Calculated properties

Formula  Method  Remark  Refractive index n at λ = 1550 nm
Ge–As–Se glass (27 at.% Ge, 15 at.% As and 58 at.% Se)  r2SCAN with HSE06's shift  a learned potential made the glass  2.695
Ge–Si–S glass (48 at.% Ge, 16 at.% Si and 36 at.% S)  r2SCAN with HSE06's shift  a learned potential made the glass  3.668
Sn–Si–Se glass (12 at.% Sn, 36 at.% Si and 52 at.% Se)  r2SCAN with HSE06's shift  a learned potential made the glass  2.806
Ge–Se–S glass (22 at.% Ge, 66 at.% Se and 12 at.% S)  r2SCAN with HSE06's shift  a learned potential made the glass  2.385
Ge–Si–Te glass (20 at.% Ge, 22 at.% Si and 58 at.% Te)  r2SCAN with HSE06's shift  a learned potential made the glass  3.634
Ga–Ge–Se glass (23 at.% Ga, 42 at.% Ge and 35 at.% Se)  r2SCAN with HSE06's shift  a learned potential made the glass  3.988
Ge–Si–Te–Se glass (5 at.% Ge, 6 at.% Si, 31 at.% Te and 58 at.% Se)  r2SCAN with HSE06's shift  a learned potential made the glass  3.224
germanium-antimony-tellurium glass (10 at.% Ge, 60 at.% Sb and 30 at.% Te)  r2SCAN with HSE06's shift  a learned potential made the glass  5.979